Within HSE06-D3(BJ)//r2SCAN+rVV10, the reaction Ru(dmbd)(CO)2* + H2 → Ru(dmbd)(CO)(H2)* + CO on amorphous MoO3 with 4.1 OH per nm² (a model of molybdenum's native oxide), carrying the product of Ru(dmbd)(CO)3 → Ru(dmbd)(CO)2* + CO (1.46 nm² cell) (remark: not checked against measurements; from a constrained structure, not a true saddle; its electronic state is in doubt; one patch of a glass that a learned potential made; the precursor's own reaction is doubtful) is found to have an activation barrier (from the adsorbed state) of 1.08 eV and a transition-state energy (relative to the separated reactants) of 0.84 eV.

The reaction Hf(NEtMe)4 → HfC12H32N4(H)* (in which the surface's O-H bond parts, with what it took from the surface in brackets; Hf(NEtMe)4 = tetrakis(ethylmethylamido)hafnium) at a full inhibitor layer of (dimethylamino)trimethylsilane (bound by SiMe3(NMe2) + H* → SiC3H9* + C2H7N; 2.5 per nm²) on amorphous HfO₂ film surface with an areal OH density of 6.7/nm² (1.19 nm² cell, gas at 10 Pa) was studied in transition-state theory on HSE06-D3(BJ)//r2SCAN+rVV10 (remark: not checked against measurements; a product has no bond to the surface, and might desorb; an unconfirmed saddle; one patch of a glass that a learned potential made; with estimated vibrations), where its log10 of the reverse rate constant in s⁻¹ (250 °C) equals 12.4.

Within transition-state theory on optB88-vdW//r2SCAN+rVV10, bis(ethylcyclopentadienyl)ruthenium adsorbed on a full inhibitor layer of acetylacetone (enol) (bound by Hacac + OH* → C5H7O2* + H2O; 2.5 per nm²), less one molecule per cell, on OH-terminated disordered RuO₂ layer on Ru(0001) at 3.8 OH/nm², modelling native ruthenium oxide (1.57 nm² cell) (remark: not checked against measurements; its electronic state is in doubt; one patch of a glass that a learned potential made; with estimated vibrations) is found to have a Arrhenius activation energy of molecular desorption (250 °C) of 1.43 eV, a log10 of the rate constant of molecular desorption in s⁻¹ (150 °C) of 1.2, a log10 of the rate constant of molecular desorption in s⁻¹ (250 °C) of 4.5 and a log10 of the rate constant of molecular desorption in s⁻¹ (350 °C) of 6.7.

The reaction N-H* + MoOCl4 → N-MoOCl3* + HCl on (101) face of α-cristobalite (SiO₂) bearing 4.9 NH₂ groups per square nanometer (1.63 nm² cell) was studied in r2SCAN+rVV10 (remark: this method missed its lab check on barriers; the slab has a lower form; the surface is metastable, as it has a lower form), where its activation barrier (from the adsorbed state) equals 0.77 eV and its transition-state energy (relative to the separated reactants) equals -0.50 eV.

Within transition-state theory on rev-vdW-DF2//r2SCAN+rVV10, the reaction [C2H6N]* + Mo(cht)(CO)3 → [C2H6N]Mo(cht)(CO)2* + CO (Mo(cht)(CO)3 = tricarbonyl(cycloheptatriene)molybdenum) at a full inhibitor layer of bis(dimethylamino)dimethylsilane (bound by SiMe2(NMe2)2 → SiC4H12N* + C2H6N*; 1.1 per nm²) on clean TiN(100) surface (1.78 nm² cell, gas at 10 Pa) (remark: not checked against measurements; with estimated vibrations) is found to have a Arrhenius activation energy of desorption of the gaseous product (250 °C) of 0.91 eV.

The reaction Ru(tmm)(CO)3 → Ru(tmm)(CO)2* + CO* (Ru(tmm)(CO)3 = tricarbonyl(trimethylenemethane)ruthenium) at a full inhibitor layer of pyridine (bound by pyridine → C5H4N* + ½ H2; 4.2 per nm²), less one molecule per cell, on clean Pt(111) (1.67 nm² cell, gas at 10 Pa) was studied in transition-state theory on rev-vdW-DF2//r2SCAN+rVV10 (remark: not checked against measurements; from a constrained structure, not a true saddle; the inhibitors move aside, over an unknown barrier; the top may be a constrained point on the way into the layer; with estimated vibrations), where its Arrhenius activation energy of the reaction from the adsorbed state (250 °C) equals 0.68 eV, its log10 of the rate constant of the reaction from the adsorbed state in s⁻¹ (250 °C) equals 5.5, its log10 of the reverse rate constant in s⁻¹ (250 °C) equals 2.6 and its log10 of the forward rate per site in s⁻¹, ignoring the reverse reaction (250 °C) equals -4.5.

Within rev-vdW-DF2//r2SCAN+rVV10, the reaction WOCl4 → WOCl3* + Cl* at a full inhibitor layer of aniline (bound by aniline → C6H6N* + ½ H2; 2.7 per nm²), less one molecule per cell, on clean W(110) (1.48 nm² cell) (remark: not checked against measurements; an unconfirmed saddle) is found to have a transition-state energy (relative to the separated reactants) of -4.45 eV and an activation barrier (from the adsorbed state) of 0.02 eV.

Within RPBE//r2SCAN+rVV10, the reaction Mn(EtCp)2 → C14H17Mn* + H* (by C-H scission; Mn(EtCp)2 = bis(ethylcyclopentadienyl)manganese) on clean Cu(111) (0.88 nm² cell) (remark: not checked against measurements; the gas's spin state is unsure) is found to have a reaction energy (from the separated reactants to the adsorbed products) of 0.95 eV.

H2O adsorbed on a full inhibitor layer of N,N-dimethylaniline (bound by PhNMe2 → C8H10N* + ½ H2; 1.9 per nm²) on bare Ru(0001) (1.57 nm² cell, gas at 10 Pa) was studied in transition-state theory on rev-vdW-DF2//r2SCAN+rVV10 (remark: r2SCAN+rVV10 missed its lab check on layers' densities and losses), where its log10 of the equilibrium fractional coverage by the intact molecule, ignoring reactions (250 °C) equals -7.0.

The reaction Ge-H* + Ru(EtCp)2 → Ge-Ru(EtCp)* + EtCpH (Ru(EtCp)2 = bis(ethylcyclopentadienyl)ruthenium) on (2×1)-reconstructed Si₀.₅Ge₀.₅(100) with each dimer atom capped by one H (1.22 nm² cell) was studied in r2SCAN+rVV10 (remark: one random arrangement of the alloy), where its length of the new Ru-Ge bond in the product equals 2.28 Å.

Bis(ethylcyclopentadienyl)ruthenium adsorbed on a full inhibitor layer of aniline (bound by aniline → C6H6N* + ½ H2; 4.3 per nm²) on bare NiAl(110) (0.92 nm² cell) was studied in r2SCAN+rVV10 (remark: not checked against measurements), where its molecular adsorption energy (negative if bound) equals -0.76 eV.

The reaction C2H3O2* + H2O → AcOH + OH* at a full inhibitor layer of acetic acid (bound by AcOH → C2H3O2* + ½ H2; 6.8 per nm²) on clean Co(0001) (1.47 nm² cell) was studied in r2SCAN+rVV10 (remark: this method missed its lab check on layers' densities and losses; from a constrained structure, not a true saddle), where its activation barrier (from the adsorbed state) equals 0.63 eV and its transition-state energy (relative to the separated reactants) equals -0.02 eV.